Simulation summary

crystal	space group	theory	upper edge of the occupied d band [eV]
delta-AuSn	P63/mmc	r2SCAN	-3.71
MgAu4Al3	No. 146	r2SCAN	-4.40